Simulation summary

Q: What does PBEsol give for CdZn2O3 (010) (Imm2) (t_film = 5.0 Å)?
A: The computed energy gap is 1.25 eV.

Task: estimate the PBEsol result for In2Al5GaO12 (P1) (remark: doubtful: it includes the strain energy of another functional's geometry).
Answer: mixing enthalpy with respect to Cm InGa3O6 and Cm InAl3O6 2.452 meV/atom

Q: What does LDA give for a neutral Te-on-Pb antisite defect (TePb) in PbSnTe2 (R-3m) (simulation box of 28 atoms) (remark: doubtful: the moment doesn't fit the electron count, so bands are partly filled on this k-mesh)?
A: The total magnetic moment per cell is 0.518 Bohr magnetons and the maximum atom-resolved spin moment is 0.133 Bohr magnetons.

Task: estimate the PBE result for the (001) surface of ZrTiO4 (P2/c) (7.7 Å film).
Answer: ⟨dNN⟩ 1.933 Å, distance between the top and bottom atomic planes of the slab 6.193 Å and minimum nearest-neighbour distance 1.794 Å

Q: What does revPBE give for Hf4AuCu (100) (C2/m) (t_film = 11.4 Å)?
A: The work function Φ is 3.28 eV.

Task: estimate the r2SCAN result for C substituting for P (site 2 of 3) in a sheet of SiP (1 in 18) (remark: doubtful).
Answer: total magnetic moment per cell 1 Bohr magnetons and maximum atom-resolved spin moment 0.286 Bohr magnetons

Q: What does PBEsol give for c-silicon (001) (20.4 Å film with H-terminated surfaces)?
A: The electron affinity (EA) is 4.07 eV.

Q: What does HSE06 give for the (0001) surface of ScInO3 (R-3) (18.9 Å film)?
A: The computed energy gap is 4.71 eV.